DFT results

r2SCAN predicts that the point defect Mo_Ga in wurtzite GaN (space group P6₃mc, #186) (net magnetization 0 μB (q = +3), 1 μB (q = +2)) (remark: such values missed their lab check) has a relaxation energy (charge +3, from the geometry of charge +2) of 0.55 eV, a Huang Rhys factor (charge +3, from the geometry of charge +2) of 9.6, an effective phonon energy (charge +3, along the +3/+2 configuration coordinate) of 50 meV, a relaxation energy (charge +2, from the geometry of charge +3) of 0.56 eV, a Huang Rhys factor (charge +2, from the geometry of charge +3) of 10 and an effective phonon energy (charge +2, along the +3/+2 configuration coordinate) of 50 meV. DD-r2SCAN gives the point defect Bᵢ in baddeleyite-type HfO₂ (overall spin moment 0 μB when the defect charge is +3, 1 μB when it is +2, metastable arrangement when it is +3) (remark: one charge is never the lowest (negative U); such values missed their lab check) a relaxation energy (charge +3, from the geometry of charge +2) of 2.19 eV, a Huang Rhys factor (charge +3, from the geometry of charge +2) of 55, an effective phonon energy (charge +3, along the +3/+2 configuration coordinate) of 37 meV and an effective phonon energy (charge +2, along the +3/+2 configuration coordinate) of 45 meV. HISS predicts that the point defect Si_N in beta-Si₃N₄ (N site with Si coordination number 3 and average bond distance 1.73 Å, supercell moment 1 μB for charge 0, 0 μB for charge -1, metastable atomic arrangement for charge -1) (remark: one charge is never the lowest (negative U); such values missed their lab check) has a relaxation energy (charge 0, from the geometry of charge -1) of 0.74 eV, a Huang Rhys factor (charge 0, from the geometry of charge -1) of 8.9, an effective phonon energy (charge 0, along the 0/-1 configuration coordinate) of 73 meV, a relaxation energy (charge -1, from the geometry of charge 0) of 0.75 eV, a Huang Rhys factor (charge -1, from the geometry of charge 0) of 9.0 and an effective phonon energy (charge -1, along the 0/-1 configuration coordinate) of 74 meV. HSE06 gives Pt on Si's site in 4H-SiC (space group P63mc) (on the hexagonal site of Si, net spin 3 μB at charge -1 and 2 μB at charge -2) (remark: such values missed their lab check) a relaxation energy (charge -1, from the geometry of charge -2) of 0.26 eV, a Huang Rhys factor (charge -1, from the geometry of charge -2) of 4.2, an effective phonon energy (charge -1, along the -1/-2 configuration coordinate) of 49 meV, a relaxation energy (charge -2, from the geometry of charge -1) of 0.26 eV, a Huang Rhys factor (charge -2, from the geometry of charge -1) of 4.2 and an effective phonon energy (charge -2, along the -1/-2 configuration coordinate) of 49 meV. HISS predicts that the point defect P_O in alpha-quartz SiO₂ (net magnetization 1 μB (q = 0), 0 μB (q = -1)) (remark: such values missed their lab check) has a relaxation energy (charge 0, from the geometry of charge -1) of 1.03 eV, a Huang Rhys factor (charge 0, from the geometry of charge -1) of 19, an effective phonon energy (charge 0, along the 0/-1 configuration coordinate) of 42 meV, a relaxation energy (charge -1, from the geometry of charge 0) of 1.03 eV, a Huang Rhys factor (charge -1, from the geometry of charge 0) of 19 and an effective phonon energy (charge -1, along the 0/-1 configuration coordinate) of 44 meV. HSE06 gives a Sn_Ga-Hᵢ pair in InGaZnO₄ (space group P2/m, #10) (no cation disorder, net spin moment 1 μB in charge state +1 and 0 μB in charge state 0, charge state +1 being a metastable configuration) (remark: one charge is never the lowest (negative U); the pair isn't bound at some charges; such values missed their lab check) a relaxation energy (charge +1, from the geometry of charge 0) of 1.11 eV and a relaxation energy (charge 0, from the geometry of charge +1) of 1.61 eV. DD-r2SCAN predicts that the point defect Cᵢ in α-Al₂O₃ (space group R-3c, #167) (net magnetization 1 μB (q = +3), 0 μB (q = +2)) (remark: the same atoms are lower as another defect; such values missed their lab check) has a relaxation energy (charge +3, from the geometry of charge +2) of 2.65 eV, a Huang Rhys factor (charge +3, from the geometry of charge +2) of 56, an effective phonon energy (charge +3, along the +3/+2 configuration coordinate) of 43 meV, a relaxation energy (charge +2, from the geometry of charge +3) of 2.94 eV, a Huang Rhys factor (charge +2, from the geometry of charge +3) of 49 and an effective phonon energy (charge +2, along the +3/+2 configuration coordinate) of 56 meV. DD-r2SCAN predicts that Be on Si's site in diamond cubic Si (space group Fd-3m) (net spin 1 μB at charge -1 and 0 μB at charge -2) (remark: from an extrapolated curve; such values missed their lab check) has a relaxation energy (charge -1, from the geometry of charge -2) of 0.09 eV and a Huang Rhys factor (charge -1, from the geometry of charge -2) of 3.2. DD-r2SCAN gives Cu on In's site in bixbyite In2O3 (space group Ia-3) (on the In site with 6 O neighbours at a mean 2.18 Å, net spin 2 μB at charge 0 and 1 μB at charge -1, in a metastable form at charge -1) (remark: such values missed their lab check) a relaxation energy (charge 0, from the geometry of charge -1) of 0.97 eV, a Huang Rhys factor (charge 0, from the geometry of charge -1) of 22, an effective phonon energy (charge 0, along the 0/-1 configuration coordinate) of 39 meV, a relaxation energy (charge -1, from the geometry of charge 0) of 1.02 eV, a Huang Rhys factor (charge -1, from the geometry of charge 0) of 27 and an effective phonon energy (charge -1, along the 0/-1 configuration coordinate) of 34 meV. r2SCAN gives the point defect Va_Ga in β-Ga₂O₃ (on Ga bonded to 4 O at 1.84 Å on average, magnetization 3 μB per cell at charge +2 and 2 μB per cell at charge +1) (remark: the same atoms are lower as another defect; the spin is unsure; one charge would lose its carrier to a band; from an extrapolated curve; such values missed their lab check) a relaxation energy (charge +2, from the geometry of charge +1) of 0.99 eV. DD-r2SCAN gives the point defect Nb_Si in zinc-blende Si₀.₅Ge₀.₅ (space group F-43m, #216) (ordered alloy, total magnetic moment 0 μB for q = +1 and 1 μB for q = 0) (remark: such values missed their lab check) a relaxation energy (charge +1, from the geometry of charge 0) of 0.13 eV and a relaxation energy (charge 0, from the geometry of charge +1) of 0.47 eV.